V [Fd-3m], (001) surface, 6.3 Å thick layer / DFT-r2SCAN / mean distance to the nearest neighbour 2.326 Å / distance between the film's outermost nuclei 5.092 Å / shortest distance between two atoms 1.942 Å
BaSr3Cu2 [C2/m], (110) surface, 12.5 Å thick layer / DFT-r2SCAN / mean distance to the nearest neighbour 2.889 Å / distance between the film's outermost nuclei 11.74 Å / shortest distance between two atoms 2.362 Å
Rh8Co [I4/mmm], (110) surface, 11.3 Å thick layer / DFT-r2SCAN (remark: not the ground state) / mean distance to the nearest neighbour 2.604 Å / distance between the film's outermost nuclei 9.310 Å / shortest distance between two atoms 2.576 Å
WPd4Au [Pmmm], (110) surface, 9.1 Å film / DFT-r2SCAN / mean distance to the nearest neighbour 2.650 Å / distance between the film's outermost nuclei 7.014 Å / shortest distance between two atoms 2.508 Å
LaNi2In [P6_3/mmc], (10-10) surface, 11.5 Å thick layer / DFT-r2SCAN / mean distance to the nearest neighbour 2.576 Å / distance between the film's outermost nuclei 9.433 Å / shortest distance between two atoms 2.399 Å
VW5Mo6 [Immm], (001) surface, 13.3 Å thick layer / DFT-r2SCAN / mean distance to the nearest neighbour 2.667 Å / distance between the film's outermost nuclei 11.02 Å / shortest distance between two atoms 2.605 Å
VW2Si6 [C222], (001) surface, 19.3 Å thick layer / DFT-r2SCAN / mean distance to the nearest neighbour 2.479 Å / distance between the film's outermost nuclei 17.34 Å / shortest distance between two atoms 2.413 Å
ZrPtSi [P-62m], (10-10) surface, 20.8 Å thick layer / DFT-r2SCAN / mean distance to the nearest neighbour 2.560 Å / distance between the film's outermost nuclei 19.42 Å / shortest distance between two atoms 2.358 Å
Ti8N3O2 [C2/m], (110) surface, 5.0 Å thick layer / DFT-PBEsol / mean distance to the nearest neighbour 1.988 Å / distance between the film's outermost nuclei 3.367 Å / shortest distance between two atoms 1.925 Å
BeCd2SeTe2 [Imm2], (010) surface, 8.5 Å thick layer / DFT-HSE06 / mean distance to the nearest neighbour 2.546 Å / distance between the film's outermost nuclei 7.198 Å / shortest distance between two atoms 2.337 Å
Fr4OCl2 [I4/mmm], (100) surface, 8.7 Å thick layer / DFT-HSE06 / mean distance to the nearest neighbour 3.079 Å / distance between the film's outermost nuclei 6.350 Å / shortest distance between two atoms 2.825 Å
UCoAs2 [P4/nmm], (100) surface, 3.9 Å thick layer / DFT-PBEsol / mean distance to the nearest neighbour 2.505 Å / distance between the film's outermost nuclei 3.160 Å / shortest distance between two atoms 2.285 Å
MgLaY, (100)-oriented slab, ~8 Å thick, outermost Mg replaced by Zn / DFT-PBEsol / mean distance to the nearest neighbour 3.133 Å / height between the outermost atoms 5.551 Å / distance from a replaced site to the nearest atom of the rest of the film 2.910 Å
NbSnS2Se2 [C2/m], sheet, 1 layer / r²SCAN+D3(BJ) / mean distance to the nearest neighbour 2.558 Å / height between the outermost atoms 3.193 Å / lattice constant a 3.574 Å / lattice constant b 6.603 Å
MnRh5In4 [P4/mmm], (110) surface, 6.7 Å thick layer / DFT-PBEsol / mean distance to the nearest neighbour 2.648 Å / distance between the film's outermost nuclei 4.800 Å / shortest distance between two atoms 2.482 Å
NbFe4B2, (100) film, about 8 Å thick (on the ordered crystal's own axes), with Ru for the outermost Fe / DFT-PBEsol / mean distance to the nearest neighbour 2.059 Å / height between the outermost atoms 7.096 Å / distance from a replaced site to the nearest atom of the rest of the film 2.066 Å